At the DFT (PBE) level, the (100) facet of SbVTe4 in Pmn21 (slab thickness = 7.2 Å) shows a workfunction of 4.6 eV. According to HSE06 hybrid DFT, the (010) facet of Ga2AlNAs2 in Imm2 (slab thickness = 5.7 Å) (remark: doubtful: the run may have ended in a false, metastable or unconverged electronic or spin state) has a workfunction of 4.4 eV.